Calculated properties

Compound & Space group & System & Theory & Result \\
\hline
Ba5Ge3 & I4/mcm & (001) surface & r²SCAN & specific surface energy 0.5 J/m2 \\
Mn3MoO6 & No. 146 & - & HSE & net magnetization 0.0 μB per atom \\
Mg4O5Zn & No. 12 & - & r2SCAN+rVV10 & ΔH_f -2.7 eV atom⁻¹ \\
B6HgMg3O13 & No. 160 & - & r²SCAN & ΔH_f -2.5 eV atom⁻¹ \\
Ba35GdInGe15O4 & Pm & - & r²SCAN & ΔH_f -0.9 eV atom⁻¹ \\
Mg5Zn2O7 & Cmc21 & - & HSE & V/N 12 Å³ per atom \\
BTi & No. 194 & (0001)-oriented surface & r²SCAN & work function 4.9 eV \\
Bi2O8SnZn & No. 15 & - & HSE & calculated smallest valence-to-conduction band separation at the same k-point 1.08 eV \\
NiO14Re2WZn2 & No. 163 & - & r2SCAN+rVV10 & G-modulus 35 GPa; elastic modulus 89 GPa \\
NiGe2 & Cmcm & - & r²SCAN & V/N 18 Å³ per atom \\
BaGa2SSe3 & No. 40 & - & HSE & calculated smallest valence-to-conduction band separation at the same k-point 3.06 eV \\
Cu2S4SiZn & No. 14 & no spin & HSE & ΔH_f -0.7 eV atom⁻¹ \\